formula & symmetry & system & theory & result \\
\hline
Ga$_2$AlSb$_3$ (gallium aluminum antimonide) & Imm2 & under 6 GPa pressure & DFT-PBE & volume per atom 27.2 Å3/atom \\
La$_2$SO$_6$ & C2/c & (010) biaxial strain, ε = +0.8% & DFT-PBE & volume per atom 14.1 Å3/atom \\
Tl$_2$InCl$_3$ (thallium indium chloride) & Cmmm & keeping the Tl$_2$InBr$_3$ lattice & DFT-PBEsol & mean nearest-neighbor separation 3.362 Å; avg. NN distance at the Cl site (8 neighbors) 3.377 Å \\
CdCaF$_4$ (cadmium calcium fluoride) & Cmmm & - & DFT-PBEsol & computed E$_g$^dir 4.454 eV \\